DFT-PBE run on Y2CoGa8 (space group P4/mmm) finished: largest spin moment on one atom = 0.000 μB
B3LYP run on GeSi2 (space group P3m1) finished: theoretical smallest direct gap = 2.179 eV
DFT-PBE run on arsenic(III) selenide, freestanding sheet, uniaxial ΔL/L0 = -1.2% along the in-plane direction orthogonal to a shortest lattice vector finished: ionization potential = 5.20 eV
RPBE run on ordered ZnTe0.5Se0.5 (space group P-4m2, No. 115), +1% equibiaxial strain in (100) finished: energy relative to the unstrained cell = 1.517 meV/atom, mean in-plane stress, positive in tension = 0.837 GPa
DFT-PBEsol run on ordered Mg0.25Cd0.375Zn0.375O (space group P3m1, No. 156), uniaxial strain ∥ [0001]: +2.4%, transverse dimensions constant (remark: doubtful: the gap is so narrow that the bands may be inverted) finished: hole mass (harmonic mean over directions) = 0.495 m_e
DFT-PBEsol run on Bi2Rb (space group Fd-3m, No. 227) finished: theoretical band gap = 0.00 eV [lab value: band gap 0 eV (a metal, no gap)]
DFT-PBEsol run on AlTi2LaO6 (space group Pmn21, No. 31) finished: density of states within about 0.4 eV of the Fermi level = 0.381 states/eV per atom, spin polarisation near the Fermi level = 67.97 %, largest spin moment on one atom = 0.771 μB
DFT-r2SCAN run on Zn2GeSiN4 (space group P21), +6.75% shear strain between [001] and [010] finished: mean distance to the nearest neighbour = 1.840 Å, shortest distance from Ge to its first shell of neighbours = 1.830 Å, longest distance from Ge to its first shell of neighbours = 1.870 Å
DFT-PBEsol run on Ru3OsAs8 (space group C2/m, No. 12) finished: lowest optical phonon at the zone centre (negative if imaginary) = 87.02 cm⁻¹
DFT-PBEsol run on FeCo (space group R-3m, No. 166) finished: energy of formation = 0.08 eV per atom
MACE-MPA-0 (machine-learned potential) run on ordered Mg0.5Zn0.5O (space group Pmn21, No. 31) finished: bulk modulus = 126 GPa
HSE06@PBE run on ordered K0.5Li0.5NbO3 (space group R32, No. 155), under 12 GPa pressure finished: theoretical band gap = 3.99 eV